Calculated properties

Within RPBE//rev-vdW-DF2, HCOOH adsorbed on Ir(111) precovered with 1.9 (EtCp) per nm² (1.61 nm² cell) (remark: the same calculation in rev-vdW-DF2 missed its lab check on clean surfaces) is found to have an E_ads (negative if bound) of -0.08 eV.
A Be-on-Ga substitution (Be_Ga) in gallium(III) nitride (charge 0, spin 1/2, about C3v symmetry, nucleus: N with 3 Ga at 1.94 Å, with the most spin) was studied in DD-PBE0 on HSE06 geometries, where its ¹⁴N Fermi contact hyperfine constant equals 27.4 MHz, its dipolar hyperfine coupling T of ¹⁴N (A∥ = A_iso + 2T) equals 35.5 MHz, its CQ(¹⁴N) equals 4.30 MHz and its local spin population from Voronoi analysis equals 0.766 electrons.
Within r2SCAN ΔSCF on r2SCAN+rVV10 geometries, a surface Ti atom (bonded to 6 O; 1.5 Å below the adsorbate-free surface's top heavy atom) beside intact adsorbed HfI4 on hydroxylated anatase TiO2 (001) facet with 4.7 singly coordinated OH groups per nm² (adsorbed at an areal density of 0.78/nm²) (remark: its lab check passed, but had no case like this; the real surface's full reconstruction is left out; less sure for a transition metal in a compound) is found to have an initial-state contribution to the Ti 2p3/2 core-level shift relative to the substrate peak of 0.37 eV.
An O atom (bonded to 3 In; 3.65 Å from the defect) at interstitial H (charge +1; as a hydroxyl; nearest metals In at 2.6 Å, Zn at 2.7 Å, In at 2.8 Å, In at 2.8 Å and Ga at 2.9 Å) in non-crystalline In–Ga–Zn oxide with [In]:[Ga]:[Zn] = 5:1:6 was studied in HSE06 on r2SCAN geometries (remark: such values missed their lab check; a learned potential made the glass), where its oxygen-17 quadrupolar coupling C_Q equals 5.36 MHz.
Within HSE06, interstitial O near the interface of amorphous SiO2 on amorphous InGaZnO4 (3.7 Å into the amorphous InGaZnO4 from interface 1, bonded to 1 O at charge +2, bonded to 2 Ga + 1 In at charge -2) (remark: one site in one model; the glass itself may hold the carrier; includes a wider rearrangement of the stack; the defect moves or rebonds away from this site; not converged with the cell's size; its depth differs with its charge; this method missed its lab check) is found to have an Et − Ev (0/-2), a-SiO2 of 2.37 eV and a depth of the (0/-2) defect level below the conduction band edge of amorphous SiO2 of 5.11 eV.
Within HSE06 on r2SCAN+rVV10 geometries, a HfSSe (Se-Hf-S from the bottom) on SnS2 bilayer with the SnS2 layer on AbC and the HfSSe layer on BcA sites (sites labeled bottom to top, uppercase for anions and lowercase for cations, strained to the same lattice parameter) (remark: not checked against measurements) is found to have a VBM at Γ relative to the vacuum level above of -6.292 eV, a proportion of the valence-band-edge state localised in layer 1 from the bottom of 0.00 %, a proportion of the valence-band-edge state localised in layer 2 from the bottom of 100 %, an energy of the conduction band bottom at M with the top-side vacuum level set to zero of -4.958 eV, a layer 1 contribution to the CBM (layers counted from the bottom) of 62 % and a layer 2 contribution to the CBM (layers counted from the bottom) of 38 %.
Within LAK on r2SCAN geometries, a Ga atom (bonded to 4 O at 1.86 to 1.91 Å) in amorphous gallium zinc oxide with an atomic Ga:Zn ratio of 5:1 (quenched sample no. 6, free of defects) (remark: such values missed their lab check; a learned potential made the glass; the sign means little, as η is near 1) is found to have a C_Q(⁷¹Ga) of -17.6 MHz.
Within LAK on r2SCAN geometries, an In atom (bonded to 4 O and 1 H; to 4 O without the defect; 1.81 Å from the defect) at an O vacancy with one H 3.5 Å away (charge -1; as H on metal; the missing O was bonded to 3 In and 1 Ga; the metals nearest to the vacant site are In at 1.6 Å, In at 1.8 Å, In at 2.2 Å, Zn at 3.5 Å and Ga at 3.6 Å) in am-InGaZnO4 (remark: such values missed their lab check, which had only other elements; a learned potential made the glass; metals trap two of the electrons, and in HSE06 such forms are almost never as stable as charge +1) is found to have an indium-115 quadrupolar coupling C_Q of -188 MHz.
Within r2SCAN+rVV10, a bilayer of H-WSeTe (Se-W-Te from the bottom) on H-WSeTe (Te-W-Se from the bottom) sliding from AbA BaB to AbA CbC stacking (sites lettered from the bottom, anions in capitals) (remark: not checked against measurements) is found to have a lattice const. (fixed to the 1L value) of 3.419 Å, a magnitude of the electrostatic potential step across a lone H-WSeTe layer on this lattice of 0.748 V, an interlayer binding energy per unit area in the AbA BaB configuration of 21.79 meV/Å^2, a sliding energy barrier from AbA BaB stacking of 22.76 meV per unit cell, an energy barrier per unit area for sliding out of AbA BaB stacking of 2.248 meV/Å^2 and a sliding energy barrier from AbA CbC stacking of 8.14 meV per unit cell.
Within r2SCAN, the Al–Al complex (Al_Hf–Al_Hf) in monoclinic hafnium dioxide (#14) (minimum-energy configuration at every charge state) (remark: not checked against measurements) is found to have a lowest principal value of the force dipole tensor at defect charge q = -2, Fermi level at the top of the valence band (positive when it dilates the crystal) of -21.7 eV, a P2 (principal elastic dipole components ordered P1 ≤ P2 ≤ P3, positive = expansive), q = -2, EF = E_VBM of -4.4 eV and a P1 in the -2 charge state for EF = Ev (elastic dipole principal values ordered P1 ≥ P2 ≥ P3, positive for dilatation of the crystal) of -1.5 eV.
TiO2:W (anatase, 2 W in place of Ti plus 1 vacant Ti site per 16 f.u.) (stress-free C2 cell, most stable atomic arrangement found, axes from the ideal anatase lattice (a ≤ b), evaluated for a single domain at 0 K with strain clamped) was studied in r2SCAN+rVV10 with PBEsol's Born charges and ε∞ (remark: this method missed its lab check), where its smallest eigenvalue of the static dielectric tensor equals 23.1, its intermediate principal static dielectric constant equals 55.3 and its static dielectric constant κ along the highest-permittivity principal axis equals 59.1.
Within PBEsol, Ba-site-substituted BaZrO3 in the perovskite structure (1 Cd per 8 f.u.) (no residual stress, S.G. Pm, a ≤ b ≤ c in the pseudocubic frame, single domain at 0 K under constant strain) (remark: not checked against measurements; the cell is polar, so this may be a frozen ferroelectric's response) is found to have a relative permittivity εr in the a direction from the D–E chord between ±1 MV/cm of 43.7, a field-induced polarization along a at 1 MV/cm of 3.78 μC/cm² and a stored energy density at 1 MV/cm along a of 1.88 J/cm³.
Within LAK on r2SCAN geometries, a Ga atom (with a share of the trapped electrons; neighbours O at 1.91, 1.93 and 1.94 Å; nearest metal Ga at 2.65 Å; 1.49 Å from the defect) at an O vacancy (charge 0; the missing O was bonded to 2 Ga and 1 Zn; nearest metals Ga at 1.4 Å, Ga at 1.5 Å, Zn at 2.1 Å, Zn at 3.1 Å and Ga at 3.1 Å) in amorphous gallium zinc oxide with an atomic Ga:Zn ratio of 2:1 (remark: such values missed their lab check; a learned potential made the glass) is found to have a C_Q(⁷¹Ga) of 25.1 MHz and an EFG asymmetry parameter η of 0.53.
interstitial H close to the interface of Al2O3 on the As-terminated (001) surface of GaAs (1.0 Å into the GaAs from interface 2, the lower As-terminated (001) face of GaAs against Al2O3, bonded to 1 As at charge +1, bonded to 1 As at charge -1, Fermi level at the VBM of GaAs, against H2 molecules) was studied in r2SCAN (remark: one site in one model; not checked against measurements), where its E^f (q = +1) equals -0.37 eV, its E^f (q = 0) equals 0.37 eV and its E^f (q = -1) equals 0.78 eV.
A free-standing 3.04 nm thick (112) film of tantalum monophosphide (#109) (asymmetric slab of 28 atomic layers, Ta-terminated top surface, T = 300 K, transport along [1-10], projected onto atomic spheres) was studied in r2SCAN (remark: magnetic here, unlike the bulk, perhaps spuriously; functionals differ widely on its moments), where its layer-resolved ballistic conductance fraction (layer 7 from the top, Ta plane) equals 3.8 %, its layer-resolved ballistic conductance fraction (layer 8 from the top, P plane) equals 0.3 %, its layer-resolved ballistic conductance fraction (layer 9 from the top, Ta plane) equals 3.2 %, its layer-resolved ballistic conductance fraction (layer 10 from the top, P plane) equals 0.1 %, its layer-resolved ballistic conductance fraction (layer 11 from the top, Ta plane) equals 2.5 % and its layer-resolved ballistic conductance fraction (layer 12 from the top, P plane) equals 0.1 %.
Within PBE0-D3(BJ) on r2SCAN+rVV10 geometries, the reaction Si-OH + HBr → Si-Br + H2O of one molecule with one Si-OH bond in OH-containing amorphous SiO2 (OH/Si molar ratio 1/6, cell composition Si36O75H6) (at the bond with the lowest TS energy found) (remark: barely checked against measurements; the glass is a bond-switching model; probably about 0.2 eV too low, to judge by coupled cluster on molecules) is found to have an activation energy relative to the molecule's lowest-energy state next to the bond of 0.74 eV.
An In atom (bonded to 5 O; 3.00 Å from the defect) at an O vacancy (charge +2; the missing O was bonded to 2 In and 1 Ga; nearest metals Ga at 2.0 Å, In at 2.1 Å, In at 2.5 Å, In at 3.0 Å and In at 3.2 Å) in amorphous indium gallium oxide with an atomic In:Ga ratio of 1:2 was studied in r2SCAN (remark: such values missed their lab check, which had only other elements; a learned potential made the glass), where its indium-115 quadrupolar coupling C_Q equals -123 MHz and its EFG asymmetry parameter η equals 0.66.
A Pd-on-Ga substitution (Pd_Ga) in Ga3AlP4 (#215) (ordered compound, μi set to the pure elements) was studied in rev-vdW-DF2 with HSE06 band edges (remark: not checked against measurements), where its E_form (EF at midgap) equals 2.08 eV and its equilibrium charge state for a mid-gap Fermi level equals -1 e.
a single interstitial Rh atom in a-Al3O3N (total charge +1, EF halfway between the band edges, sample mean over cells with the metal at each cell's lowest-energy site) was studied in HSE06 on r2SCAN geometries (remark: not checked against measurements; a learned potential made the glass), where its solution energy relative to a free rhodium atom equals -2.36 eV.
An O atom (bonded to 1 Ga and 3 Zn; 2.44 Å from the defect) at an O vacancy holding one H (charge +1; as H on metal; the missing O was bonded to 2 In and 2 Zn; nearest metals In at 1.9 Å, Zn at 2.0 Å, Zn at 2.2 Å, In at 3.0 Å and Ga at 3.0 Å) in non-crystalline In–Ga–Zn oxide with [In]:[Ga]:[Zn] = 1:1:4 was studied in r2SCAN (remark: such values missed their lab check; a learned potential made the glass; the sign means little, as η is near 1), where its oxygen-17 quadrupolar coupling C_Q equals 3.05 MHz and its EFG asymmetry parameter η equals 0.92.
Within ωB97M-V//ωB97X-D3(BJ), the gas-phase protolysis Pt(CH3)CpCl2 + HCl → PtCpCl3 + CH4 is found to have an Eckart tunneling correction factor for the highest transition state at 100 °C of 1, an Eckart tunneling correction factor for the highest transition state at 200 °C of 1, an Eckart tunneling correction factor for the highest transition state at 300 °C of 1 and an Eckart tunneling correction factor for the highest transition state at 400 °C of 1.
Within r2SCAN+rVV10, COS adsorbed on Si(111), with one H on each top Si atom (coverage 0.87 per nm², intact) is found to have an energy cost of deforming the surface to its adsorbed geometry of 0.00 eV, an E(adsorbate in adsorbed geometry) − E(relaxed free adsorbate) of 0.00 eV, an interaction energy of adsorbate and substrate frozen in their adsorbed geometries of -0.16 eV, a dispersion component of the adsorption energy from the nonlocal correlation functional of -0.12 eV, a change in zero-point energy upon adsorption of 0.01 eV and an ω_max of the adsorbate (harmonic) of 2107 1/cm.
Within rev-vdW-DF2, the reaction Rh(EtCp)(cod)* → Rh(cyclo[CH2CH2CHCHCH2CHCHCH])(EtCp)* + H* on Rh(211) precovered with 7.3 CO per nm² (1.78 nm² cell, cod: 1,5-cyclooctadiene) (remark: this method missed its lab check on clean surfaces' barriers; the saddle has no imaginary mode on a rigid slab) is found to have an activation barrier relative to the adsorbed reactant of 1.04 eV, an ETS − E(gas-phase reactant) of -1.01 eV and a transition-state energy relative to that on the clean surface, both referenced to the gas phase of 1.74 eV.
An O atom (neighbours Ga at 1.82 Å (which has 5 O), Ga at 1.85 Å (4 O), In at 2.47 Å (6 O); 2.35 Å from the defect) at an O vacancy with one H 2.8 Å away (charge -1; as H on metal; the missing O was bonded to 3 In; the metals nearest to the vacant site are In at 1.6 Å, In at 1.8 Å, In at 2.3 Å, In at 3.2 Å and Ga at 3.6 Å) in non-crystalline In–Ga–Zn oxide with [In]:[Ga]:[Zn] = 3:1:1 was studied in HSE06 on r2SCAN geometries (remark: such values missed their lab check; a learned potential made the glass; it may ionize in a larger cell; metals trap two of the electrons, and in HSE06 such forms are almost never as stable as charge +1), where its oxygen-17 quadrupolar coupling C_Q equals 5.55 MHz and its EFG asymmetry parameter η equals 0.23.